{"formula": "CdHg₂S₂Se", "sg": "R3m", "xc": "PET-OMAD-S (machine-learned potential)", "lowest zone-centre optic mode frequency (negative when imaginary) [cm-1]": 19.21}